First-principles data

Y-substituted InGaZnO4 (R3m, 11.1% of the In sublattice, 1.4×10²¹ cm⁻³), layered Ga/Zn ordering, periodically repeated neutral impurities, r2SCAN lattice of the pure host crystal, spin-orbit coupling not included by HSE06 on r2SCAN geometries (remark: not checked against measurements) → rms electron–defect scattering matrix element of the dopant multiplied by supercell volume Ω, for q = 0.73 Å⁻¹ at 1.51 eV from the conduction band edge 28 eV Å³